compound, symmetry, theory, result
Nb14IrGa, Cmmm, r²SCAN, plasma frequency ω_p 4.66 eV; Fermi velocity v_F (rms) 4.20 ×10⁵ m/s; ρ_0λ product 10.2 ×10⁻¹⁶ Ω m²; smallest principal plasma frequency 3.91 eV; largest principal plasma frequency 5.69 eV; best-axis ρλ 7.01 ×10⁻¹⁶ Ω m²
TiFeRhSn, F-43m, r²SCAN, plasma frequency ω_p 2.81 eV; Fermi velocity v_F (rms) 3.69 ×10⁵ m/s; ρ_0λ product 23.5 ×10⁻¹⁶ Ω m²
RhPt2Ag, R-3m, r²SCAN, calculated energy gap including spin-orbit interaction 0.00 eV
Tl3TcF7, Cm, r2SCAN+rVV10, largest local spin moment inside an integration sphere 1.71 μB
Rb2MnPdBr6, Fm-3m, r2SCAN+U+rVV10, m(Mn) 4.34 μB; m(Pd) -1.05 μB; m(Br) -0.07 μB
AlO(OH), Pmn21, r²SCAN, E(VB) − E(VB−1) 0.20 eV
Sr2SiTe2Se2, P21/m, r2SCAN+rVV10, Si–Se nearest-neighbor distance 2.28 Å; Si–Te nearest-neighbor distance 2.49 Å; Sr–Se nearest-neighbor distance 3.15 Å
CoPd5Se12, C2/m, r2SCAN+rVV10, principal EFG component V_zz at the Co site 1.96 ×10²¹ V/m²; (V_xx − V_yy)/V_zz at the Co site 0.02; Co NQCC (absolute value) 19.9 MHz; highest NQR transition frequency for Co 4.27 MHz